[PBEsol] Mg₂Zn₃Se₅ in R3m: lowest optical phonon at the zone centre (negative if imaginary) = 33.30 cm⁻¹, mean electronic relative permittivity = 6.228, long-wavelength refractive index (mean over directions) = 2.496, birefringence (extraordinary less ordinary index) = -0.053